{"formula": "monoclinic As₂CaGa₂", "sg": "P2₁/c, monoclinic", "xc": "DFT-PBEsol", "mean distance between the calcium site and the 8 closest atoms [Å]": 3.135}